- H6MnNaRb2 (space group P-3m1): DFT-r2SCAN unit-cell parameter a 6.006 Å, length of lattice vector c 5.585 Å